First-principles data

DFT (r2SCAN) predicts that a TiZr2O6(001) slab in P4_2/mnm, no. 136 (film 14.1 angstroms in thickness) has an electron affinity of 1.81 eV. DFT (r2SCAN) predicts that a Sc2Sr2BaO6(101) slab in I4/mmm, no. 139 (film 4.0 angstroms in thickness) has an electron affinity of 1.33 eV. HSEsol predicts that a (010)-oriented film of thallium fluoride (TlF) (thickness ~9 Å, K replacing the outermost Tl atoms) has an electron affinity of 0.97 eV. DFT-LDA predicts that a ZnCd4S4Te(100) slab in I-4m2, no. 119 (film 6.2 angstroms in thickness) has an electron affinity of 4.31 eV. DFT (r2SCAN) predicts that a (010)-oriented film of lithium metaplumbate (Li2PbO3) (thickness ~14 Å, Sn replacing the outermost Pb atoms) has an electron affinity of 4.56 eV. HISS+SOC gives the (110) surface of Ba2Se3 in I41md (12.8 Å film) an electron affinity of 3.07 eV. LDA+SOC gives a B2PAs(110) slab in I-42d, no. 122 (film 11.5 angstroms in thickness) an electron affinity of 5.43 eV. hybrid DFT (HSE06) predicts that the (100) surface of Ag2HgGeTe4 in I-42m (12.7 Å film) has an electron affinity of 4.68 eV. hybrid DFT (HSE06) predicts that a NpLi2Na2O5(010) slab in Cm, no. 8 (film 4.5 angstroms in thickness) has an electron affinity of 1.74 eV. HSE12s predicts that a SnN2(001) slab in Pa-3, no. 205 (film 7.6 angstroms in thickness) has an electron affinity of 3.45 eV. N12-SX predicts that a HfSr2Te4(010) slab in Pbam, no. 55 (film 6.6 angstroms in thickness) has an electron affinity of 3.29 eV. DFT (r2SCAN) predicts that a (010)-oriented film of HgCdMgS3 (thickness ≈ 8 Å, indexed as {100} in the underlying tetragonal cell, Te substituted for the outermost S) has an electron affinity of 3.92 eV. DFT (PBEsol) predicts that a ThCs2I6(0001) slab in P-3m1, no. 164 (film 20.5 angstroms in thickness) has an electron affinity of 2.73 eV. DFT (PBEsol) predicts that a monoclinic lutetium oxide(100) slab (film 11.2 angstroms in thickness) has an electron affinity of 1.98 eV. As measured, Lu2O3 (Ia-3) has an electron affinity of 2 eV. DFT (r2SCAN) gives a (110)-oriented film of CsH2N (slab thickness of about 10 Å, surface indexed in the ordered cell) an electron affinity of 0.60 eV. TASK predicts that the (11-20) surface of ScIn2N3 in P3m1 (3.5 Å film) has an electron affinity of 1.90 eV.